r²SCAN predicts that Sr2PdC3 in P3m1 has an energy relative to the most stable decomposition products of 34 meV per atom and a total density of states (TDOS) at EF of 0.28 per eV per atom.